Computed values

With rev-vdW-DF2, we obtain for the reaction TiI4* + SiCl3* → TiI3* + SiCl3I* on Si/Ti-terminated Ti5Si3(0001) (remark: this method missed its lab check; the program warned about an electronic state; the barrier may be too low, as DFT didn't follow the whole path) a reaction barrier referenced to the separately adsorbed reactants of 1.58 eV. With LAK on r²SCAN geometries, we obtain for an O atom (bonded to 2 In and 1 Ga at 1.85 to 2.16 Å) in amorphous In-Ga-Zn oxide (In:Ga:Zn = 2:1:2) (defect-free, quenched sample 6) (remark: such values missed their lab check; a learned potential made the glass) a C_Q (e²qQ/h) of ¹⁷O of 4.18 MHz.